First-principles data

Task: estimate the r²SCAN result for Sn2PdIrSr (P4/nmm, no. 129).
Answer: density of states at the Fermi energy including spin-orbit interaction 0.35 per eV per atom

Task: estimate the r2SCAN+rVV10 result for UO2(H2AsO4)2·H2O (C2/c, no. 15).
Answer: occupation n_6d per U atom 1.7, barycentre of the filled part of the U 6d band referenced to the valence band edge Ev -2.97 eV, occupation n_5f per U atom 2.6, barycentre of the filled part of the U 5f band referenced to the valence band edge Ev -1.39 eV, occupation n_1s per H atom 0.3 and barycentre of the filled part of the H 1s band referenced to the valence band edge Ev -6.47 eV

Q: What does r²SCAN give for OsMg2H4 (Cmcm, no. 63)?
A: The atomic volume is 10.1 Å^3/atom.

Q: What does r²SCAN give for La2Pt3AuAl4 (P-4m2)?
A: The reflectance at 450 nm is 53 %, the reflectance at 550 nm is 54 %, the reflectance at 633 nm is 63 % and the reflectance at 650 nm is 63 %.